According to DFT-r2SCAN, TaRh2Cu intermetallic (P4/mmm) has an unscreened plasma frequency of 3.39 eV, an RMS Fermi velocity of 6.57 ×10⁵ m/s, a product of resistivity and mean free path of 30.0 ×10⁻¹⁶ Ω m², a smallest principal plasma frequency of 3.14 eV, a maximum plasma frequency of 3.51 eV and a figure of merit ρλ along the optimal transport axis of 28.5 ×10⁻¹⁶ Ω m².